Compound & System & Method & Remark & Result \\
\hline
a-InGaZnO (In:Ga:Zn = 2:1:3) & Zn atom (bonded to 4 O; 2.79 Å from the defect) at an O vacancy (charge 0; the missing O was bonded to 3 In and 1 Zn; nearest metals In at 1.9 Å, Zn at 2.3 Å, In at 2.4 Å, In at 2.5 Å and Zn at 2.8 Å) & LAK on r2SCAN geometries & such values missed their lab check; a learned potential made the glass; it may ionize in a larger cell & quadrupole coupling C_Q of ⁶⁷Zn 21.5 MHz \\
amorphous In-Ga-Zn oxide (In:Ga:Zn = 1:3:6) & Zn atom (bonded to 4 O; 1.91 Å from the defect) at an O vacancy (charge +2; the missing O was bonded to 2 Ga and 1 Zn; nearest metals Ga at 1.8 Å, Zn at 1.9 Å, Ga at 2.7 Å, In at 3.1 Å and Zn at 3.1 Å) & r2SCAN meta-GGA & such values missed their lab check; a learned potential made the glass & quadrupole coupling C_Q of ⁶⁷Zn 39.8 MHz; field-gradient asymmetry η 0.49 \\